Calculated properties

fct FePt, In_Fe, sublattice concentration 1/16 by r²SCAN → DOS within ~0.4 eV of EF 0.591 states/eV per atom, DOS spin polarization near EF -55.14 %, net magnetic moment of the simulation cell (spin only) 53.58 μ_B, maximum spin magnetic moment on a single atom 3.320 μ_B
Li₃BaNb₄O₁₂ (space group Im3̄, No. 204), Cᵢ[0], 40-atom supercell by PBEsol → DOS within ~0.4 eV of EF 0.145 states/eV per atom
PdNi₇Ge₂Si₆ (space group Pm, No. 6), V_Ni[0] (next to 2 Ni, 2 Pd and 6 Si), 32-atom supercell by HSE06 → DOS within ~0.4 eV of EF 0.229 states/eV per atom
HfTaSnSe6 (space group P3m1), Nb substituting for Ta, 1 in 4 by BEEF-vdW → DOS within ~0.4 eV of EF 0.265 states/eV per atom